GGA-PBE run on zinc-blende SiGe [F-43m] finished: polycrystalline longitudinal sound velocity = 6.245 km/s, aggregate shear-wave velocity V_S = 3.837 km/s, θ_D from elastic constants = 450.6 K
GGA-PBEsol run on tetragonal Lu2NbO16Si4Ta [P-4m2, tetragonal] finished: polycrystalline longitudinal sound velocity = 7.537 km/s, aggregate shear-wave velocity V_S = 4.052 km/s, θ_D from elastic constants = 610.8 K
DFT-LDA run on In2AlGaAs3Sb [Pm] finished: polycrystalline longitudinal sound velocity = 4.390 km/s, aggregate shear-wave velocity V_S = 2.407 km/s, θ_D from elastic constants = 268.8 K
PET-OMat-S (machine-learned potential) run on tetragonal AlGaIn10N12 [I-42m, tetragonal] finished: polycrystalline longitudinal sound velocity = 5.684 km/s, aggregate shear-wave velocity V_S = 3.075 km/s, θ_D from elastic constants = 412.6 K
PET-OMat-S (machine-learned potential) run on Al3AsPSb [C2221] finished: polycrystalline longitudinal sound velocity = 5.679 km/s, aggregate shear-wave velocity V_S = 3.209 km/s, θ_D from elastic constants = 365.3 K
GGA-PBEsol run on rhombohedral C2CaO6Sr [R-3, rhombohedral] finished: polycrystalline longitudinal sound velocity = 5.931 km/s, aggregate shear-wave velocity V_S = 2.927 km/s, θ_D from elastic constants = 414.2 K
PET-OMAD-S+D3(BJ) (machine-learned potential) run on Al4AsPSb2 [Pm] finished: polycrystalline longitudinal sound velocity = 5.278 km/s, aggregate shear-wave velocity V_S = 2.879 km/s, θ_D from elastic constants = 330.0 K
MACE-MPA-0 (machine-learned potential) run on rhombohedral Ge5N8Si [R-3m, rhombohedral] finished: polycrystalline longitudinal sound velocity = 8.342 km/s, aggregate shear-wave velocity V_S = 5.154 km/s, θ_D from elastic constants = 788.4 K